Calculated properties

Task: estimate the DFT-r2SCAN result for PtNiY2 (space group #31).
Answer: yttrium 4d density of states at the Fermi energy per eV per yttrium atom 0.79, nickel 3d density of states at the Fermi energy per eV per nickel atom 0.30 and platinum 5d density of states at the Fermi energy per eV per platinum atom 0.12

Q: What does DFT-r2SCAN give for Ga4NiFeSc2 (space group #38)?
A: The scandium 3d density of states at the Fermi energy per eV per scandium atom is 0.63, the iron 3d density of states at the Fermi energy per eV per iron atom is 0.88, the nickel 3d density of states at the Fermi energy per eV per nickel atom is 0.37, the gallium 4s density of states at the Fermi energy per eV per gallium atom is 0.019 and the gallium 4p density of states at the Fermi energy per eV per gallium atom is 0.22.

Q: What does DFT-r2SCAN give for Co3Si (space group P63/mmc)?
A: The cobalt 3d density of states at the Fermi energy per eV per cobalt atom is 0.61 and the silicon 3p density of states at the Fermi energy per eV per silicon atom is 0.22.

Q: What does DFT-r2SCAN give for Zn8Y (space group #139)?
A: The yttrium 4d density of states at the Fermi energy per eV per yttrium atom is 0.78 and the zinc 3d density of states at the Fermi energy per eV per zinc atom is 0.007.

Q: What does DFT-r2SCAN give for Ga4RhLa (space group #63)?
A: The lanthanum 5d density of states at the Fermi energy per eV per lanthanum atom is 0.34, the lanthanum 4f density of states at the Fermi energy per eV per lanthanum atom is 0.089, the rhodium 4d density of states at the Fermi energy per eV per rhodium atom is 0.30, the gallium 4s density of states at the Fermi energy per eV per gallium atom is 0.044 and the gallium 4p density of states at the Fermi energy per eV per gallium atom is 0.20.

Q: What does DFT-r2SCAN give for TaZrGe2Sb2 (space group #99)?
A: The zirconium 4d density of states at the Fermi energy per eV per zirconium atom is 0.52, the tantalum 5d density of states at the Fermi energy per eV per tantalum atom is 0.47, the germanium 4s density of states at the Fermi energy per eV per germanium atom is 0.013, the germanium 4p density of states at the Fermi energy per eV per germanium atom is 0.10, the antimony 5s density of states at the Fermi energy per eV per antimony atom is 0.012 and the antimony 5p density of states at the Fermi energy per eV per antimony atom is 0.15.

Task: estimate the DFT-r2SCAN result for Co2MnV (space group #123).
Answer: vanadium 3d density of states at the Fermi energy per eV per vanadium atom 0.45, manganese 3d density of states at the Fermi energy per eV per manganese atom 0.38 and cobalt 3d density of states at the Fermi energy per eV per cobalt atom 0.49

Q: What does DFT-r2SCAN give for NiCo3Ti2 (space group #166)?
A: The titanium 3d density of states at the Fermi energy per eV per titanium atom is 1.00, the cobalt 3d density of states at the Fermi energy per eV per cobalt atom is 0.67 and the nickel 3d density of states at the Fermi energy per eV per nickel atom is 0.41.

Task: estimate the r2SCAN+U result for Np2ClF6 (space group Immm).
Answer: neptunium 6d density of states at the Fermi energy per eV per neptunium atom 0.028, neptunium 5f density of states at the Fermi energy per eV per neptunium atom 2.33, chlorine 3p density of states at the Fermi energy per eV per chlorine atom 0.11 and fluorine 2p density of states at the Fermi energy per eV per fluorine atom 0.036

Task: estimate the DFT-r2SCAN result for Ag4La3Si4 (space group #71).
Answer: lanthanum 5d density of states at the Fermi energy per eV per lanthanum atom 0.71, lanthanum 4f density of states at the Fermi energy per eV per lanthanum atom 0.069, silver 4d density of states at the Fermi energy per eV per silver atom 0.077 and silicon 3p density of states at the Fermi energy per eV per silicon atom 0.37

Q: What does DFT-r2SCAN give for Al10Ru2Ce (space group #63)?
A: The cerium 5d density of states at the Fermi energy per eV per cerium atom is 0.31, the cerium 4f density of states at the Fermi energy per eV per cerium atom is 1.07, the ruthenium 4d density of states at the Fermi energy per eV per ruthenium atom is 0.24 and the aluminum 3p density of states at the Fermi energy per eV per aluminum atom is 0.11.

Q: What does DFT-r2SCAN give for Pd3NiTi2ZrAs4 (space group #6)?
A: The zirconium 4d density of states at the Fermi energy per eV per zirconium atom is 0.17, the titanium 3d density of states at the Fermi energy per eV per titanium atom is 0.34, the nickel 3d density of states at the Fermi energy per eV per nickel atom is 0.17, the palladium 4d density of states at the Fermi energy per eV per palladium atom is 0.071, the arsenic 4s density of states at the Fermi energy per eV per arsenic atom is 0.003 and the arsenic 4p density of states at the Fermi energy per eV per arsenic atom is 0.070.